r2SCAN meta-GGA gives Y3Si2 (P4/mbm) a mean Bader basin volume (Y) of 19.6 Å³ and a mean Bader basin volume (Si) of 30.3 Å³. r²SCAN+U predicts that Sr₂FeRhO₆ (Fm-3m, No. 225) has a mean Bader basin volume (Sr) of 15.7 Å³, a mean Bader basin volume (Fe) of 7.1 Å³, a mean Bader basin volume (Rh) of 9.7 Å³ and a mean Bader basin volume (O) of 12.1 Å³. r2SCAN meta-GGA gives RaSrPdF6 (Aea2) a mean Bader basin volume (Ra) of 27.3 Å³, a mean Bader basin volume (Sr) of 17.2 Å³, a mean Bader basin volume (Pd) of 18.4 Å³ and a mean Bader basin volume (F) of 15.5 Å³. r2SCAN meta-GGA predicts that Sr2Pt4AuSi3 (P-4m2) has a mean Bader basin volume (Sr) of 16.9 Å³, a mean Bader basin volume (Pt) of 24.3 Å³, a mean Bader basin volume (Au) of 20.8 Å³ and a mean Bader basin volume (Si) of 13.3 Å³. r2SCAN meta-GGA gives ScTi₂ZnN (P4/mmm, No. 123) a mean Bader basin volume (Sc) of 10.8 Å³, a mean Bader basin volume (Ti) of 12.3 Å³, a mean Bader basin volume (Zn) of 25.5 Å³ and a mean Bader basin volume (N) of 12.4 Å³. r²SCAN+rVV10 predicts that AgTeSeCl (P2₁/c, No. 14) has a mean Bader basin volume (Ag) of 21.6 Å³, a mean Bader basin volume (Te) of 29.6 Å³, a mean Bader basin volume (Se) of 28.7 Å³ and a mean Bader basin volume (Cl) of 28.2 Å³. r2SCAN meta-GGA gives Pd₇Ag₄Au (P-1, No. 2) a mean Bader basin volume (Pd) of 15.9 Å³, a mean Bader basin volume (Ag) of 15.4 Å³ and a mean Bader basin volume (Au) of 17.6 Å³. r2SCAN meta-GGA predicts that ErMnSi (Pnma, No. 62) has a mean Bader basin volume (Er) of 16.1 Å³, a mean Bader basin volume (Mn) of 15.6 Å³ and a mean Bader basin volume (Si) of 23.8 Å³. r2SCAN meta-GGA predicts that Co₇Ga₃ (C2/m, No. 12) has a mean Bader basin volume (Co) of 11.5 Å³ and a mean Bader basin volume (Ga) of 11.7 Å³. r2SCAN meta-GGA gives La8CoIrAu2 (P2/m) a mean Bader basin volume (La) of 29.3 Å³, a mean Bader basin volume (Co) of 28.4 Å³, a mean Bader basin volume (Ir) of 36.5 Å³ and a mean Bader basin volume (Au) of 40.7 Å³. r2SCAN meta-GGA predicts that V₄WRu₅ (P4/mmm, No. 123) has a mean Bader basin volume (V) of 9.0 Å³, a mean Bader basin volume (W) of 15.5 Å³ and a mean Bader basin volume (Ru) of 17.0 Å³. r2SCAN meta-GGA gives Nb₆WRh (Pm-3, No. 200) a mean Bader basin volume (Nb) of 15.8 Å³, a mean Bader basin volume (W) of 22.3 Å³ and a mean Bader basin volume (Rh) of 21.8 Å³. r2SCAN meta-GGA predicts that Mg₃RhBi (Pmma, No. 51) has a mean Bader basin volume (Mg) of 7.8 Å³, a mean Bader basin volume (Rh) of 40.7 Å³ and a mean Bader basin volume (Bi) of 44.1 Å³. r2SCAN meta-GGA predicts that Pd₈P₂Te (C2/m, No. 12) has a mean Bader basin volume (Pd) of 15.6 Å³, a mean Bader basin volume (P) of 12.3 Å³ and a mean Bader basin volume (Te) of 20.8 Å³. r²SCAN+U+rVV10 gives Cs3FeBr5 (I4/mcm) a mean Bader basin volume (Cs) of 38.6 Å³, a mean Bader basin volume (Fe) of 14.4 Å³ and a mean Bader basin volume (Br) of 42.6 Å³. r2SCAN meta-GGA gives Sc3ZrS4 (P2/c) a mean Bader basin volume (Sc) of 10.7 Å³, a mean Bader basin volume (Zr) of 14.5 Å³ and a mean Bader basin volume (S) of 23.9 Å³. r²SCAN+U predicts that V₅O₁₂ (C2, No. 5) has a mean Bader basin volume (V) of 7.4 Å³ and a mean Bader basin volume (O) of 16.3 Å³. r2SCAN meta-GGA gives AgZnRhF6 (P-31c) a mean Bader basin volume (Ag) of 20.0 Å³, a mean Bader basin volume (Zn) of 8.8 Å³, a mean Bader basin volume (Rh) of 12.2 Å³ and a mean Bader basin volume (F) of 14.1 Å³. r2SCAN meta-GGA predicts that MgNiSn₂ (Cmcm, No. 63) has a mean Bader basin volume (Mg) of 7.4 Å³, a mean Bader basin volume (Ni) of 19.0 Å³ and a mean Bader basin volume (Sn) of 26.2 Å³. r2SCAN meta-GGA predicts that Hf₃Rh₂Zn₃ (P-62m, No. 189) has a mean Bader basin volume (Hf) of 14.3 Å³, a mean Bader basin volume (Rh) of 21.1 Å³ and a mean Bader basin volume (Zn) of 18.2 Å³. r2SCAN meta-GGA predicts that LaCo₂B₂ (I4/mmm, No. 139) has a mean Bader basin volume (La) of 20.4 Å³, a mean Bader basin volume (Co) of 11.4 Å³ and a mean Bader basin volume (B) of 11.3 Å³. r²SCAN+rVV10 gives C₂₀H₁₃N₃OS (P-1, No. 2) a mean Bader basin volume (C) of 10.4 Å³, a mean Bader basin volume (H) of 6.2 Å³, a mean Bader basin volume (O) of 14.0 Å³, a mean Bader basin volume (N) of 16.1 Å³ and a mean Bader basin volume (S) of 19.4 Å³. r²SCAN+rVV10 predicts that Ni2AsSe3 (P-3m1) has a mean Bader basin volume (Ni) of 10.8 Å³, a mean Bader basin volume (As) of 19.7 Å³ and a mean Bader basin volume (Se) of 21.0 Å³. r²SCAN+U gives Li₄Ni₃Fe₃Sn₂O₁₆ (Cm, No. 8) a mean Bader basin volume (Li) of 2.9 Å³, a mean Bader basin volume (Ni) of 7.4 Å³, a mean Bader basin volume (Fe) of 7.3 Å³, a mean Bader basin volume (Sn) of 10.2 Å³ and a mean Bader basin volume (O) of 12.9 Å³.